Simulation summary

Compound & Space group & System & Theory & Remark & Result & measured \\
\hline
nickel(111) surface & Fm-3m & thickness t = 8.0 Å & PBEsol & - & magnetic moment per atom 0.64 μB/atom & - \\
RuRhAl2 & Pm & neutral Al vacancy (site 6 of 6), 24-atom cell & SCAN & doubtful & density of states N(E) averaged over approximately E_F ± 0.4 eV 0.544 states/eV per atom & - \\
RuGe & Pm-3m & - & PET-OMAD-S (machine-learned potential) & - & bulk elastic modulus 217 GPa & - \\
Heusler FeCo2Si & - & Ge_Si center, 25% Ge-doped & PBEsol & doubtful & density of states N(E) averaged over approximately E_F ± 0.4 eV 0.804 states/eV per atom; spin polarization P close to the Fermi level -50.79 % & - \\
B1 zirconium mononitride & - & neutral Vac_Zr center, 54-site supercell, μ_N at the N-rich limit & PBEsol & doubtful & E_form -0.32 eV & - \\
2H-silicon carbide(10-10) surface & P63mc & 16.0 Å slab, dangling bonds saturated with H & HSE06 & - & calculated E_gap 3.48 eV & bulk SiC (2H, P63mc): band gap 3.2 eV \\
HfSiC2 & R3m & - & PBE & - & calculated smallest valence-to-conduction band gap at the same k-point 1.272 eV & - \\
Mo2WTa2 & I4mm & - & PET-OMAD-S (machine-learned potential) & - & bulk elastic modulus 232 GPa & - \\